Calculated properties

compound	case	theory	remark	σ_ion (total, electron impact, 8 eV) [Å²]	σ_ion (total, electron impact, 10 eV) [Å²]	σ_ion (total, electron impact, 12 eV) [Å²]	σ_ion (total, electron impact, 15 eV) [Å²]	σ_ion (total, electron impact, 20 eV) [Å²]	σ_ion (total, electron impact, 30 eV) [Å²]
gaseous HfCp(NMe2)3	name: (cyclopentadienyl)tris(dimethylamido)hafnium	binary-encounter-Bethe (BEB) theory on G0W0 levels//ωB97X-D3(BJ)	not checked against measurements	0.148	1.69	3.84	8.38	18.0	31.6
gaseous Hf(NH2)2	name: diamidohafnium	binary-encounter-Bethe (BEB) theory on G0W0 levels//ωB97X-D3(BJ)	not checked against measurements; the spin-orbit correction may lower a closed shell slightly too much	0.954	2.01	3.26	4.98	7.41	10.2
gaseous Ru(CO)2(PMe3)	name: dicarbonyl(trimethylphosphine)ruthenium	binary-encounter-Bethe (BEB) theory on G0W0 levels//ωB97X-D3(BJ)	not checked against measurements	0.634	1.99	3.53	6.09	11.9	20.1
gaseous Ni(PH3)	name: (phosphine)nickel	binary-encounter-Bethe (BEB) theory on Hartree-Fock orbitals with an ωB97M-V threshold	not checked against measurements; its ionization threshold is unsure	0.431	0.992	1.59	2.60	4.50	7.03